Simulation summary

crystal, symmetry, case, method, remark, result
chalcopyrite AgGaSe2, I-42d, "Sb substituting for Se, 25% Sb", HSE, "doubtful: the step to a band edge, which was taken from another method's bands, may not hold here", computed ε(lowest unoccupied) − ε(highest occupied) 0.000 eV
Sc5InN6, #164, -, LDA, -, computed ε(lowest unoccupied) − ε(highest occupied) 0.181 eV; computed largest gap near EF 0.209 eV
ordered MoSe0.5Te1.5, #156, "Bi substituting for Te (site 2 of 3), 16.7% Bi", PBE0, -, computed ε(lowest unoccupied) − ε(highest occupied) 0.000 eV
ordered CoGe0.25Si0.75, #146, "neutral Ge-on-Co antisite defect (next to 6 Co, 1 Ge and 6 Si), 32-atom cell", GGA-PBEsol, -, computed ε(lowest unoccupied) − ε(highest occupied) 0.000 eV
Cd2SnS3, P-3m1, "neutral S vacancy (next to 3 Cd and 3 Sn), 24-atom cell", GGA-PBEsol, -, computed ε(lowest unoccupied) − ε(highest occupied) 0.000 eV
Ga3Al3As5Sb, #156, "neutral As vacancy (site 2 of 5), 36-atom cell", HSE, -, computed ε(lowest unoccupied) − ε(highest occupied) 0.017 eV; total magnetization of the cell 0.985 Bohr magnetons; maximum spin magnetic moment on a single atom 0.074 Bohr magnetons
potassium hexafluorobismuthate (KBiF6), #206, "Cs substituting for K, 1 in 4", PBE0@PBE, -, computed ε(lowest unoccupied) − ε(highest occupied) 5.800 eV
mawbyite (H2PbFe2As2O10), -, "Pt substituting for Fe, 16.7% Pt", HSE, not the ground state, computed ε(lowest unoccupied) − ε(highest occupied) 0.303 eV; total magnetization of the cell 24 Bohr magnetons; maximum spin magnetic moment on a single atom 3.998 Bohr magnetons
In2Al2AsSb3, Pm, "Ga substituting for Al (site 1 of 4), 1 in 8", GGA-PBE, -, computed ε(lowest unoccupied) − ε(highest occupied) 0.000 eV
ordered GaP0.5Sb0.5, #160, "neutral interstitial Li, 32-atom cell", LDA, -, computed ε(lowest unoccupied) − ε(highest occupied) 0.000 eV
SnPbSi10Ge12, P1, "neutral Si vacancy (site 5 of 10), 24-atom cell", r²SCAN, -, computed ε(lowest unoccupied) − ε(highest occupied) 0.000 eV
ordered In0.1Ga0.1Al0.8As, #1, "neutral As vacancy (site 8 of 10), 40-atom cell", GGA-PBE, -, computed ε(lowest unoccupied) − ε(highest occupied) 0.000 eV; computed largest gap near EF 0.229 eV